| compound | space group | system | method | remark | surface formation energy [J/m^2] |
|---|---|---|---|---|---|
| GaHf3N2 | P63/mmc | (20-21) surface | DFT (r2SCAN) | - | 1.9 |
| Ta2Cu (114) | I4/mmm | - | DFT (r2SCAN) | - | 2.5 |
| CuCdAlS3 (010) | Cm | - | DFT (r2SCAN) | - | 0.5 |
| AgInTe2 | P-4m2 | (113) surface | r²SCAN+rVV10 | perhaps lowered by a distortion | 0.4 |
| Sr2Ag2Al | Immm | (211) surface | DFT (r2SCAN) | - | 0.7 |
| Hg2Cd2ZnTe5 | I-4m2 | (001) surface | DFT (r2SCAN) | may be polar | 0.9 |
| MgCu2-type SrAl2 (311) | - | - | DFT (r2SCAN) | - | 0.8 |
| SbTeSe3 | P21/m | (110) surface | r²SCAN+rVV10 | perhaps lowered by a distortion | 0.2 |
| Fe2Rh5Ge | Pbam | (201) surface | DFT (r2SCAN) | - | 2.1 |
| Ca2MnGaO5 | Ima2 | (110) surface | DFT (r2SCAN) | - | 1.3 |
| Sr2BeSi2O7 (101) | P-421m | - | DFT (r2SCAN) | - | 1.1 |
| FePd6Au (112) | P4/mmm | - | DFT (r2SCAN) | - | 1.5 |
| Ag2CdSiTe3Se (001) | Cm | - | r²SCAN+rVV10 | may be polar | 0.7 |
| pyrite-type rhodium ditelluride (110) | - | - | DFT (r2SCAN) | - | 0.5 |
| Ir3Zn (011) | Imm2 | - | DFT (r2SCAN) | - | 2.4 |
| Mg5NbRh6 (11-20) | P-3m1 | - | DFT (r2SCAN) | - | 1.8 |